Computed values

In6P3AsSb2 (P3m1) by DFT (PBEsol) → calculated energy band gap 0.00 eV
Co2La3O7 (I4/mmm) by DFT (PBEsol) → average volume per atom 11.9 Å3/atom
MoTa2Ti (Immm) by LAK → ΔE_f -0.06 eV/atom
SnFe2Si (P4/mmm) by vdW-DF2 (remark: doubtful: it includes the strain energy of another functional's geometry) → ΔE_f 0.60 eV/atom
WVO2 (R-3m) by RPA@r2SCAN (remark: doubtful: it includes the strain energy of another functional's geometry) → ΔE_f -1.54 eV/atom
Pt2ZrVS8 (P3m1), at p = 1 GPa by MVS → density of states N(E) averaged over approximately E_F ± 0.4 eV 0.258 states/eV per atom, spin polarization P close to the Fermi level 72.79 %, largest local spin magnetic moment μ_spin 1.292 Bohr magnetons
Mo3Co5 (P4/mmm) by r2SCAN+rVV10 → density of states N(E) averaged over approximately E_F ± 0.4 eV 0.730 states/eV per atom, spin polarization P close to the Fermi level -22.40 %, largest local spin magnetic moment μ_spin 1.898 Bohr magnetons
AlAsO4 (C2221), -2% isotropic strain within the (001) plane by GLLB-SC → calculated energy band gap 7.73 eV
H-type La2Si2O7, -1.6% uniaxial deformation along [010] by TASK → calculated energy band gap 6.12 eV
MnKFrF5 (Pmmm), sheared by +5.4% between the [001] and [100] axes by AK13 → magnetic moment 0.00 μ_B/atom
Ba3SrRh2O9 (P-3m1), at 3 GPa by DFT (PBEsol) → magnetic moment 0.27 μ_B/atom
PbCd3S3Se (Amm2) by DFT-LDA → CBM effective mass 0.19 m₀